First-principles data

Within DFT (PBEsol), a 2-atom In cluster on TiN(111), with a full layer of NH in the places of the next N (lowest form found, unreacted with the surface) (remark: the same calculation in r2SCAN+rVV10 missed its lab check; an idealized termination) is found to have a per-atom dissociation energy of the supported cluster into isolated adatoms of -0.11 eV, a detachment energy of one atom to an isolated adatom of -0.21 eV and a cluster binding energy per atom with respect to atoms in vacuum (> 0 if bound) of 1.99 eV. a 3-atom Co cluster on α-cristobalite SiO2(101) with 4.9 Cl per nm² (lowest form found, unreacted with the surface) was studied in rev-vdW-DF2 (remark: the same calculation in r2SCAN+rVV10 missed its lab check; an atom lies within the surface; may include a change of the surface itself; rests on an intact structure that is metastable against reacting with the surface; a cluster reacted with the surface in this method; the flat form may be barely stable, or a saddle), where its per-atom dissociation energy of the supported cluster into isolated adatoms equals 1.07 eV and its detachment energy of one atom to an isolated adatom equals 2.09 eV. Within rev-vdW-DF2, the Mn_4 cluster on a 1T-HfS₂ monolayer (putative global minimum, unreacted with the surface) (remark: the same calculation in r2SCAN+rVV10 missed its lab check; the flat form isn't level) is found to have a per-atom dissociation energy of the supported cluster into isolated adatoms of -0.36 eV, a detachment energy of one atom to an isolated adatom of -0.78 eV, a cluster binding energy per atom with respect to atoms in vacuum (> 0 if bound) of 2.31 eV and an energy to split into supported clusters of 2 and 2 atoms of -0.24 eV. Within rev-vdW-DF2, a 3-atom Co cluster on the bare AlN(10-10) surface (putative global minimum, unreacted with the surface) (remark: the same calculation in r2SCAN+rVV10 missed its lab check) is found to have a per-atom dissociation energy of the supported cluster into isolated adatoms of 0.84 eV, a detachment energy of one atom to an isolated adatom of 1.62 eV, a formation energy per metal atom (reference: bulk metal) of 1.53 eV and a cluster binding energy per atom with respect to atoms in vacuum (> 0 if bound) of 3.64 eV. a cluster of 2 Co atoms on adsorbate-free Ge(100) in the p(2×2) buckled-dimer reconstruction (most stable structure found, including reactions with the surface) was studied in rev-vdW-DF2 (remark: the same calculation in r2SCAN+rVV10 missed its lab check; may include a change of the surface itself; an atom lies within the surface; it reacts with the surface, and a lower structure may well be missing), where its per-atom dissociation energy of the supported cluster into isolated adatoms equals -0.12 eV. Within DFT (PBEsol), 6-atom In cluster on the Pt(111) surface (putative global minimum, unreacted with the surface) (remark: the same calculation in r2SCAN+rVV10 missed its lab check; a larger cell may hold a lower, longer shape) is found to have a per-atom dissociation energy of the supported cluster into isolated adatoms of -0.13 eV, a detachment energy of one atom to an isolated adatom of -0.20 eV, a cluster binding energy per atom with respect to atoms in vacuum (> 0 if bound) of 3.92 eV, an energy to split into supported clusters of 4 and 2 atoms of -0.27 eV and an energy to split into supported clusters of 3 and 3 atoms of -0.32 eV. Within DFT (PBEsol), a 5-atom Sb cluster on W(110), with half a layer of O in threefold hollows (2×1) (lowest form found, unreacted with the surface) (remark: the same calculation in r2SCAN+rVV10 missed its lab check; the flat form isn't level) is found to have a per-atom dissociation energy of the supported cluster into isolated adatoms of -0.30 eV, a cluster binding energy per atom with respect to atoms in vacuum (> 0 if bound) of 3.40 eV and an energy to split into supported clusters of 3 and 2 atoms of -1.35 eV. a 6-atom Mo cluster on clean beta-phase Si₃N₄(0001) (putative global minimum, unreacted with the surface) was studied in DFT (PBEsol) (remark: the same calculation in r2SCAN+rVV10 missed its lab check; an atom lies within the surface; the intact adatom is only metastable; the program warned about an electronic state; a cluster reacted with the surface in this method; the surface is metastable, as it has a lower form; the flat form isn't level), where its per-atom dissociation energy of the supported cluster into isolated adatoms equals -0.06 eV and its detachment energy of one atom to an isolated adatom equals -0.17 eV. Within r2SCAN+rVV10, an adsorbed nickel cluster of 6 atoms on single-layer MoTe₂ (putative global minimum, unreacted with the surface) (remark: this method missed its lab check; an atom lies within the surface; includes the cost of raising sunken adatoms to the surface; rests on an intact structure that is metastable against reacting with the surface) is found to have a per-atom dissociation energy of the supported cluster into isolated adatoms of -0.62 eV and a detachment energy of one atom to an isolated adatom of 0.01 eV. niobium cluster (n = 3) on a bare WC(0001) substrate with an tungsten-terminated surface (putative global minimum, unreacted with the surface) was studied in r2SCAN+rVV10 (remark: this method missed its lab check), where its per-atom dissociation energy of the supported cluster into isolated adatoms equals 0.31 eV, its detachment energy of one atom to an isolated adatom equals 0.54 eV, its formation energy per metal atom (reference: bulk metal) equals 0.66 eV and its cluster binding energy per atom with respect to atoms in vacuum (> 0 if bound) equals 6.10 eV. 5-atom Mg cluster on the Ag(111) surface (putative global minimum, unreacted with the surface) was studied in DFT (PBEsol) (remark: the same calculation in r2SCAN+rVV10 missed its lab check), where its per-atom dissociation energy of the supported cluster into isolated adatoms equals 0.08 eV, its detachment energy of one atom to an isolated adatom equals 0.21 eV, its formation energy per metal atom (reference: bulk metal) equals 0.02 eV, its cluster binding energy per atom with respect to atoms in vacuum (> 0 if bound) equals 1.70 eV and its energy to split into supported clusters of 3 and 2 atoms equals 0.30 eV. a cluster of 2 tungsten atoms on the otherwise adsorbate-free (110) face of rutile TiO₂ (putative global minimum, unreacted with the surface) was studied in HSE06+D3(BJ)//r2SCAN+rVV10 (remark: the same calculation in r2SCAN+rVV10 missed its lab check; rests on an intact structure that is metastable against reacting with the surface; the program warned about an electronic state; depends on the slab's thickness), where its per-atom dissociation energy of the supported cluster into isolated adatoms equals 1.33 eV and its detachment energy of one atom to an isolated adatom equals 2.67 eV. the Ir_4 cluster on fluorinated α-Al₂O₃(0001) (15.3 bridging F/nm²) (putative global minimum, unreacted with the surface) was studied in r2SCAN+rVV10 (remark: this method missed its lab check), where its per-atom dissociation energy of the supported cluster into isolated adatoms equals 3.25 eV, its detachment energy of one atom to an isolated adatom equals 5.09 eV, its formation energy per metal atom (reference: bulk metal) equals 4.06 eV, its cluster binding energy per atom with respect to atoms in vacuum (> 0 if bound) equals 3.51 eV and its energy to split into supported clusters of 2 and 2 atoms equals 4.89 eV. Within r2SCAN+rVV10, Al_3/m-HfO₂(-111) with 2.3 terminal OH/nm² and 2.3 bridging OH/nm² (putative global minimum, unreacted with the surface) (remark: this method missed its lab check; rests on an intact structure that is metastable against reacting with the surface) is found to have a per-atom dissociation energy of the supported cluster into isolated adatoms of 0.15 eV, a detachment energy of one atom to an isolated adatom of 0.61 eV, a formation energy per metal atom (reference: bulk metal) of 1.14 eV and a cluster binding energy per atom with respect to atoms in vacuum (> 0 if bound) of 2.60 eV. an adsorbed iron cluster of 6 atoms on single-layer MoSe₂ (putative global minimum, unreacted with the surface) was studied in DFT (PBEsol) (remark: the same calculation in r2SCAN+rVV10 missed its lab check; rests on an intact structure that is metastable against reacting with the surface), where its per-atom dissociation energy of the supported cluster into isolated adatoms equals 1.20 eV, its detachment energy of one atom to an isolated adatom equals 2.41 eV, its formation energy per metal atom (reference: bulk metal) equals 2.06 eV, its cluster binding energy per atom with respect to atoms in vacuum (> 0 if bound) equals 3.60 eV, its energy to split into supported clusters of 4 and 2 atoms equals 3.20 eV and its energy to split into supported clusters of 3 and 3 atoms equals 3.65 eV. a 5-atom Sb cluster on bare MgO(100) (lowest form found, unreacted with the surface) was studied in r2SCAN+rVV10 (remark: this method missed its lab check), where its per-atom dissociation energy of the supported cluster into isolated adatoms equals 1.62 eV, its detachment energy of one atom to an isolated adatom equals 1.02 eV, its cluster binding energy per atom with respect to atoms in vacuum (> 0 if bound) equals 2.30 eV and its energy to split into supported clusters of 3 and 2 atoms equals 1.53 eV. Within HSE06+D3(BJ)//r2SCAN+rVV10, Rh_2 cluster on the buckled-dimer p(2×2) reconstruction of clean Si₀.₅Ge₀.₅(100) (most stable structure found, including reactions with the surface) (remark: the same calculation in r2SCAN+rVV10 missed its lab check; an atom lies within the surface; the lowest form lies wholly beneath the top layer; it reacts with the surface, and a lower structure may well be missing) is found to have a per-atom dissociation energy of the supported cluster into isolated adatoms of 0.43 eV. Within r2SCAN+rVV10, a 4-atom Ni cluster on bare cubic TaN(100), distorted (lowest form found, unreacted with the surface) (remark: this method missed its lab check; a much lower form may have been missed; the slab's magnetism may be an artefact; the heaped form may be barely stable, or a saddle; a soft, vacancy-free slab, unlike the real crystal; the flat form isn't level) is found to have a per-atom dissociation energy of the supported cluster into isolated adatoms of 0.49 eV and a detachment energy of one atom to an isolated adatom of 0.64 eV. a 4-atom Ta cluster on the bare ZrN(100) surface (putative global minimum, unreacted with the surface) was studied in DFT (PBEsol) (remark: the same calculation in r2SCAN+rVV10 missed its lab check), where its per-atom dissociation energy of the supported cluster into isolated adatoms equals 1.92 eV, its detachment energy of one atom to an isolated adatom equals 3.63 eV, its formation energy per metal atom (reference: bulk metal) equals 1.73 eV, its cluster binding energy per atom with respect to atoms in vacuum (> 0 if bound) equals 7.21 eV and its energy to split into supported clusters of 2 and 2 atoms equals 2.94 eV.